Crystal & Symmetry & System & Theory & Remark & Result \\
\hline
atomic Cl adsorbed on clean Ta(110) & - & adsorbate surface density 0.81 × 10¹⁸ m⁻² & RPBE & the same calculation in r2SCAN+rVV10 missed its lab check & E$_{ad}$ (negative values indicate attraction to the surface) -4.27 eV; E$_{ad}$ referenced to 0.5 Cl$_{2}$ -2.98 eV \\
a-InGaZnO$_{4}$ functionalized with OH at 6.9 groups/nm² & - & surface Zn atom (bonded to 4 O; 2.5 Å below the adsorbate-free surface's top heavy atom) beside intact adsorbed InCl3, adsorbed at a surface density of 0.86 × 10¹⁴ per cm² & HSE06 ΔSCF on r2SCAN+rVV10 geometries & its lab check passed, but had no case like this; one small patch, and a learned potential made the glass; the surface is metastable, as it has a lower form; partly dissociated, with a bond stretched by over 18%; its calibration, in a metal, may not carry over; a bond of the surface opens & Zn 2p3/2 XPS binding energy referred to the vacuum level of the surface before adsorption and calibrated to a single measured peak 1026.15 eV \\
the reaction MoHCl4* + H* → MoCl4* + H2* on Mo(110) & - & - & r2SCAN+rVV10//rev-vdW-DF2 & this method puts whole depositions too far uphill & reaction energy at infinite separation of the adsorbed species -0.03 eV \\
gaseous Si(NC4H8)⁻ & - & triplet, anion of: (pyrrolidino)silicon & ωB97M-V//ωB97X-D3(BJ) & the singlet is spin-contaminated, so the true gap may differ much; a ground state's spin is unsure & E$_{el}$(S = 0) − E$_{el}$(S = 1) 0.06 eV \\
the gas-phase dissociative electron attachment e⁻ + Mo(NtBu)H2 → Mo(NtBu)H + H⁻ & - & - & CCSD(T)//ωB97X-D3(BJ) & not checked against measurements; some of this molecule's thresholds have a large triples correction & thermodynamic energy threshold E$_{thr}$ at 0 K 2.09 eV \\
an isolated pair of neutral Ba and Au atoms & - & lowest electronic state found, spin-unrestricted & scalar-relativistic r2SCAN & - & net number of unpaired spins at a separation of 1.5 Å 1; net number of unpaired spins at a separation of 1.6 Å 1; net number of unpaired spins at a separation of 1.8 Å 1; net number of unpaired spins at a separation of 2 Å 1; net number of unpaired spins at a separation of 2.2 Å 1; net number of unpaired spins at a separation of 2.4 Å 1 \\
pentatungsten trisilicide & I4/mcm & 0.2 atomic percent excess tungsten & RPBE + dilute-defect thermodynamics & the same calculation in r2SCAN missed its lab check on diffusion in compounds; a lower path may exist & effective E$_{a}$ of diffusion by the Si vacancy mechanism at 300 °C, basal plane, sum of formation and migration energies 5.69 eV; Arrhenius activation energy of D$_{⊥c}$ for the Si antisite-vacancy pair at 300 °C, including defect formation and migration 6.52 eV; Arrhenius activation energy of D$_{⊥c}$ for the W antisite-vacancy pair at 300 °C, including defect formation and migration 5.23 eV; in-plane (basal) effective diffusion activation energy for interstitial W at 300 °C, sum of formation and migration energies 6.54 eV \\
bare (0001) face of ruthenium & - & reaction [C6H17N2Si]* + Ru(chd)(CO)3 → [C6H17N2Si]Ru(chd)(CO)2* + CO (Ru(chd)(CO)3 = tricarbonyl(1,3-cyclohexadiene)ruthenium) at a full inhibitor layer of bis(dimethylamino)dimethylsilane (bound by SiMe2(NMe2)2 → SiC6H17N2* + ½ H2; 1.9 per nm²), lateral cell area: 1.57 nm² & r2SCAN+rVV10 & not checked against measurements & reaction energy including product desorption, relative to the separated reactants 1.05 eV \\
Ni$_{5}$Al$_{3}$ & Cmmm & nickel monovacancy, axes labelled so that a is shorter than b & PBEsol + transition-state theory with r2SCAN vibrations & the same calculation in r2SCAN missed its lab check on diffusion in compounds & lg D of the migrating defect in the [010] direction (b axis), D in cm² s⁻¹, 300 °C -14.0 \\
elementary step CH$_{2}$C* + O* → CHC* + OH* on W(110) & - & - & r2SCAN+rVV10//rev-vdW-DF2 & the same calculation in rev-vdW-DF2 missed its lab check; a lower path, on which other bonds change too, may exist & transition-state energy relative to the separately adsorbed reactants 1.60 eV \\
N$_{2}$H$_{4}$ adsorption on OH- and H-covered Si(100)-2×1, one OH and one H per dimer, all OH on the same side of the row & - & molecular adsorbate, areal density 0.85 nm⁻² & RPBE-D3//r2SCAN+rVV10 & not checked against measurements & E$_{ad}$ (negative values indicate attraction to the surface) -0.76 eV \\
methylated a-SiO$_{2}$ representing SiOCH, with surface densities of 2.8 nm⁻² for Si-CH$_{3}$ and 1.4 nm⁻² for OH & - & reaction BuSH → SBu* + H* (by S-H scission, opening one of the surface's Si-O bonds; BuSH = butanethiol), lateral cell area 1.45 nm², under 10 Pa of gas & transition-state theory on r2SCAN+rVV10 & this method missed its lab check on sticking probabilities; one patch of a glass that a learned potential made; the product can fall back, so it assumes a further step that takes 1 s; the slab may have a lower form & log10 of the net rate per site in s⁻¹ at 150 °C, ignoring competing reactions -10.9; log10 of the net rate per site in s⁻¹ at 250 °C, ignoring competing reactions -11.4; log10 of the net rate per site in s⁻¹ at 350 °C, ignoring competing reactions -11.8; log10 of the net rate per site in s⁻¹ at 450 °C, ignoring competing reactions -12.1 \\
interstitial O in amorphous In-Ga-Zn oxide (In:Ga:Zn = 2:1:3) & - & at a site where it rests at charge 0 as a peroxide ion, with O bonded to Zn at 1.95 Å, Zn at 2.13 Å, In at 2.24 Å, and O bonded to Zn at 2.02 Å, Ga at 2.16 Å, Zn at 2.47 Å, Fermi level at the conduction band minimum, against ½O2 & HSE06 (relaxed in HSE06) & a learned potential made the glass; not checked against measurements, and a related check on crystals missed; one site in one model; a lower form of another sort isn't counted & formation energy of the defect in the -1 charge state 0.84 eV \\
solid Zr(hmds)2Cl2 & - & molecular crystal, space group P212121, 4 formula units per primitive cell, hypothetical packing copied from the Ti analogue & rev-vdW-DF2 & the real compound may be bridged, and far less volatile & dens. 1.307 g/cm³; length of the shortest crystallographic axis 12.572 Å; intermediate lattice parameter 13.259 Å; largest of the lattice parameters a, b and c 14.717 Å \\
a-GaZnO (Ga:Zn = 1:1) & - & Ga atom (neighbours O at 1.84, 1.84, 1.85 and 1.87 Å; nearest metal Ga at 3.18 Å; 3.1 Å from the defect) at interstitial H (charge 0; as H on metal; nearest metals Zn at 1.7 Å, Zn at 2.0 Å, Ga at 3.0 Å, Ga at 3.1 Å and Ga at 3.1 Å) & r2SCAN & a learned potential made the glass; this form is never the stable one in HSE06 & integrated s spin density within the atom's PAW sphere -0.001 electrons; spin-up minus spin-down p occupancy of the atom's PAW sphere 0.000 electrons; d component of the site-projected spin magnetisation (PAW sphere) 0.001 electrons \\
SF6 adsorbed on Si0.5Ge0.5(100)-(2×1), with one Cl on each dimer atom & - & coverage 0.82 per nm², intact & r2SCAN+rVV10 & not checked against measurements; one random arrangement of the alloy & E$_{ad}$ (negative values indicate attraction to the surface) -0.20 eV \\
a bilayer of GaSe-type In2SSe (S-In-In-Se from the bottom) on InSe in AbbA CaaC stacking & - & sites lettered from the bottom, anions in capitals, strained to a common lattice & HSE06 on r2SCAN+rVV10 geometries & not checked against measurements & E$_{VBM}$ − E$_{vac}$ (top-side vacuum, k at 0.15 of Γ→K) -6.182 eV; fraction of the VBM state localized on layer 1 from the bottom 58 %; fraction of the VBM state localized on layer 2 from the bottom 42 %; CBM energy at the Γ point referenced to the top-surface vacuum level -4.251 eV; layer-projected weight of the conduction band minimum (CBM) on layer 1 from the bottom 25 %; layer-projected weight of the conduction band minimum (CBM) on layer 2 from the bottom 75 % \\
threefold-coordinated Si atom (two Si neighbors, one Ge neighbor, one dangling bond) near the interface of nitrided SiO$_{2}$ on Si$_{0.75}$Ge$_{0.25}$(110) strained to the in-plane lattice constant of Si & - & located in Si$_{0.75}$Ge$_{0.25}$, interface 1 at a distance of 0.7 Å & TASK & one site in one model; shallow levels aren't counted & stable defect charge at E$_{F}$ − E$_{V}$ = 0, with E$_{V}$ that of Si$_{0.75}$Ge$_{0.25}$ 0.00 e; stable charge state at the CBM of Si$_{0.75}$Ge$_{0.25}$ -1 e \\
monoclinic hafnium oxide & - & niobium substitutional on hafnium, q = +1, defect density 1×10²⁰ cm⁻³, without phonon-carrier scattering & PBEsol (partly with r2SCAN force constants) + T-matrix and Boltzmann transport & the same calculation in r2SCAN missed its lab check on dopants that give free carriers; the defect's scattering is probably a little low; the host's anharmonic force constants fit less well than usual & average inverse relaxation time for phonon-defect scattering at 1.5 THz (force-constant change ΔK only) 0.28 ns⁻¹; average inverse relaxation time for phonon-defect scattering at 2 THz (force-constant change ΔK only) 1.1 ns⁻¹; average inverse relaxation time for phonon-defect scattering at 3 THz (force-constant change ΔK only) 7.1 ns⁻¹; average inverse relaxation time for phonon-defect scattering at 4 THz (force-constant change ΔK only) 13 ns⁻¹; average inverse relaxation time for phonon-defect scattering at 6 THz (force-constant change ΔK only) 18 ns⁻¹; average inverse relaxation time for phonon-defect scattering at 8 THz (force-constant change ΔK only) 29 ns⁻¹ \\
perovskite SrTiO3 with 4 Ca for Sr in 8 formula units & - & one quasi-random cell, (110) film at -2% biaxial strain, space group Pm, pseudocubic axes a ≤ b & LDA & not checked against measurements; the perovskite cell's tilts and polarity may come from its cation order; for one orientation of the dopants; omits the quantum motion that keeps real SrTiO3 non-polar; includes local shifts around the defects & average Ti polar off-centering along a 0.013 Å; average b-axis polar displacement of titanium atoms 0.123 Å; mean polar off-centring of titanium along the c axis 0.000 Å \\
gas-phase dissociative electron attachment e⁻ + Nb(NMe2)2 → Nb(NMe2) + NMe2⁻ & - & - & B2GP-PLYP-D3(BJ)//ωB97X-D3(BJ) & not checked against measurements & thermodynamic energy threshold E$_{thr}$ at 0 K 3.24 eV \\
Li/Ta co-substituted wurtzite GaN with cation-site fractions of 8.33% Li and 8.33% Ta & - & 0 GPa, Ga$_{40}$Li$_{4}$Ta$_{4}$N$_{48}$ quasirandom supercell, single configuration & LDA & not checked against measurements & unit-cell dimension a 3.192 Å; unit-cell edge c 5.130 Å \\
a-Si$_{3}$N$_{4}$ with an areal density of 4.3 per nm² for NH$_{2}$ and 4.3 per nm² for NH & - & reaction N-H* + Hf(OiPr)4 → N-Hf(OiPr)3* + iPrOH (Hf(OiPr)4 = tetraisopropoxohafnium) at a full inhibitor layer of acetic acid (bound by AcOH + NH2* → C2H3O2* + NH3; 4.3 per nm²), less one molecule per cell,, lateral cell area 1.16 nm², under 10 Pa of gas & transition-state theory on r2SCAN+rVV10 & not checked against measurements; crowded by its periodic images; its edge-sharing tetrahedra may be unusually reactive; one patch of a glass that a learned potential made; the slab has a lower form; with estimated vibrations & log10 of the net rate per site in s⁻¹ at 150 °C, ignoring competing reactions -2.8; log10 of the net rate per site in s⁻¹ at 250 °C, ignoring competing reactions -3.5; log10 of the net rate per site in s⁻¹ at 350 °C, ignoring competing reactions -3.9 \\
cobalt disilicide & Fm$\bar{3}$m & randomly distributed C_Si substitutional defects, 5.8 defects per 100 lattice sites, i.e. 9% of the Si sublattice, static lattice, directionally averaged & LDA + Kubo-Greenwood on PBEsol geometries & not checked against measurements; many defects may have changed form on relaxing; not fully relaxed & electrical resistivity in the T → 0 limit 180 micro-ohm cm; ratio of residual resistivity ρ$_{0}$ to defect content 31 μΩ cm per % of sites \\